- Dy5Ni2Sb in I4/mcm: r2SCAN meta-GGA resistivity ρ$_a$ at T = 300 K 210 μΩ·cm, ρ (I ∥ c) at 300 K 170 μΩ·cm
- CrTaO4 in I41md: r2SCAN+U and HSE06 electronic contribution to the dielectric constant 4.94, ε$_{ionic}$ 21.6, index of refraction 2.22, birefringence Δn 0.112, optical reflectivity at photon energies below E$_g$ 0.144, electronic polarizability volume 8.86 Å³ per formula unit